{"compound": "monoclinic ordered AlP₀.₂As₀.₈(010) slab", "space_group": "Cm", "system": "film thickness 8.0 Å", "method": "PBEsol", "⟨d_NN⟩ [Å]": 2.401, "film thickness (nucleus to nucleus) [Å]": 6.532, "minimum interatomic distance [Å]": 2.331}
{"compound": "PbCdSSe", "space_group": "R3m", "system": "(11-20) surface, 10.4 Å film", "method": "PBEsol", "⟨d_NN⟩ [Å]": 2.599, "film thickness (nucleus to nucleus) [Å]": 8.749, "minimum interatomic distance [Å]": 2.477}
{"compound": "rhombohedral CdSnS₂", "space_group": "R3m", "system": "2D sheet, layer count 2", "method": "PBE+D3(BJ)", "⟨d_NN⟩ [Å]": 2.551, "geometric thickness (center to center of the outermost atoms) [Å]": 12.44, "mean interlayer distance [Å]": 7.599}
{"compound": "corundum-type In₂O₃(0001) slab", "system": "film thickness 9.7 Å", "method": "PBEsol", "⟨d_NN⟩ [Å]": 2.083, "film thickness (nucleus to nucleus) [Å]": 7.376, "minimum interatomic distance [Å]": 1.994}
{"compound": "B20 MnSi", "space_group": "P213", "system": "(001) surface, 6.8 Å film", "method": "PBE", "⟨d_NN⟩ [Å]": 2.356, "film thickness (nucleus to nucleus) [Å]": 5.334, "minimum interatomic distance [Å]": 2.340}
{"compound": "YAlO3", "space_group": "R-3c", "system": "(11-20) surface, 10.5 Å film", "method": "PBEsol", "⟨d_NN⟩ [Å]": 1.934, "film thickness (nucleus to nucleus) [Å]": 9.774, "minimum interatomic distance [Å]": 1.820}
{"compound": "MoP", "space_group": "P-6m2", "system": "(11-20) surface, 6.4 Å film", "method": "PBEsol", "⟨d_NN⟩ [Å]": 2.392, "film thickness (nucleus to nucleus) [Å]": 5.051, "minimum interatomic distance [Å]": 2.359}
{"compound": "monoclinic AgP₂(001) slab", "space_group": "P2₁/c", "system": "film thickness 14.5 Å", "method": "PBE", "⟨d_NN⟩ [Å]": 2.285, "film thickness (nucleus to nucleus) [Å]": 13.34, "minimum interatomic distance [Å]": 2.102}
{"compound": "AgAl₃", "system": "film with its surfaces parallel to the (100) planes, ~10 Å slab cut parallel to {111} of the cubic parent structure, with Sn occupying the outermost Al sites", "method": "PBE", "⟨d_NN⟩ [Å]": 2.843, "geometric thickness (center to center of the outermost atoms) [Å]": 10.83, "d_NN between a substituted site and the rest of the film [Å]": 2.908}
{"compound": "FeSeS", "space_group": "Pmn21", "system": "(100) surface, 3.5 Å film", "method": "PBEsol", "remark": "doubtful", "⟨d_NN⟩ [Å]": 2.113, "film thickness (nucleus to nucleus) [Å]": 2.490, "minimum interatomic distance [Å]": 2.065}
{"compound": "rhombohedral CdHgSTe(112̄0) slab", "space_group": "R3m", "system": "film thickness 6.6 Å", "method": "PBEsol", "⟨d_NN⟩ [Å]": 2.564, "film thickness (nucleus to nucleus) [Å]": 5.020, "minimum interatomic distance [Å]": 2.462}
{"compound": "AlBN₂", "system": "film with its surfaces parallel to the (112̄0) planes, ~9 Å slab cut parallel to {110} of the cubic parent structure, with As occupying the outermost N sites", "method": "PBE", "⟨d_NN⟩ [Å]": 1.648, "geometric thickness (center to center of the outermost atoms) [Å]": 9.219, "d_NN between a substituted site and the rest of the film [Å]": 2.094}
{"compound": "trigonal PtSTe(112̄0) slab", "space_group": "P3m1", "system": "film thickness 3.8 Å", "method": "PBE", "⟨d_NN⟩ [Å]": 2.334, "film thickness (nucleus to nucleus) [Å]": 2.727, "minimum interatomic distance [Å]": 2.260}
{"compound": "TiSi₂", "system": "film with its surfaces parallel to the (001) planes, ≈7 Å thick, Si → Al substitution at the outermost Si sites", "method": "PBEsol", "⟨d_NN⟩ [Å]": 2.538, "geometric thickness (center to center of the outermost atoms) [Å]": 5.873, "d_NN between a substituted site and the rest of the film [Å]": 2.560}
{"compound": "1T-PtSe2", "space_group": "P-3m1", "system": "sheet, 5 layers", "method": "PBE+D3(BJ)", "⟨d_NN⟩ [Å]": 2.523, "geometric thickness (center to center of the outermost atoms) [Å]": 22.05, "mean interlayer distance [Å]": 4.862}
{"compound": "Cu", "space_group": "Fm-3m", "system": "(110) surface, 5.0 Å film", "method": "PBEsol", "⟨d_NN⟩ [Å]": 2.453, "film thickness (nucleus to nucleus) [Å]": 3.609, "minimum interatomic distance [Å]": 2.453}
{"compound": "W", "space_group": "Im-3m", "system": "(110) surface, 11.2 Å film", "method": "PBEsol", "⟨d_NN⟩ [Å]": 2.681, "film thickness (nucleus to nucleus) [Å]": 8.774, "minimum interatomic distance [Å]": 2.668}
{"compound": "orthorhombic WNbO₄(010) slab", "space_group": "Cmmm", "system": "film thickness 3.5 Å", "method": "PBEsol", "⟨d_NN⟩ [Å]": 1.960, "film thickness (nucleus to nucleus) [Å]": 2.650, "minimum interatomic distance [Å]": 1.915}
{"compound": "L12 Ni₃Fe(111) slab", "space_group": "Pm3̄m", "system": "film thickness 6.1 Å", "method": "PBE", "⟨d_NN⟩ [Å]": 2.473, "film thickness (nucleus to nucleus) [Å]": 4.038, "minimum interatomic distance [Å]": 2.467}
{"compound": "wurtzite CdS", "space_group": "P63mc", "system": "(10-10) surface, 7.2 Å film", "method": "PBEsol", "⟨d_NN⟩ [Å]": 2.452, "film thickness (nucleus to nucleus) [Å]": 5.269, "minimum interatomic distance [Å]": 2.414}
{"compound": "wurtzite AlP", "space_group": "P63mc", "system": "(10-10) surface, 10.0 Å film", "method": "PBEsol", "⟨d_NN⟩ [Å]": 2.323, "film thickness (nucleus to nucleus) [Å]": 8.225, "minimum interatomic distance [Å]": 2.256}
{"compound": "thortveitite (Sc2Si2O7)", "space_group": "C2/m", "system": "(110) surface, 10.2 Å film", "method": "PBEsol", "⟨d_NN⟩ [Å]": 1.718, "film thickness (nucleus to nucleus) [Å]": 9.273, "minimum interatomic distance [Å]": 1.626}
{"compound": "trigonal In₂GaTe₂Se(112̄0) slab", "space_group": "P3m1", "system": "film thickness 6.3 Å", "method": "r2SCAN", "⟨d_NN⟩ [Å]": 2.762, "film thickness (nucleus to nucleus) [Å]": 4.927, "minimum interatomic distance [Å]": 2.549}
{"compound": "ThCr2Si2-type BaPd₂As₂(100) slab", "system": "film thickness 6.7 Å", "method": "PBEsol", "⟨d_NN⟩ [Å]": 2.642, "film thickness (nucleus to nucleus) [Å]": 4.606, "minimum interatomic distance [Å]": 2.446}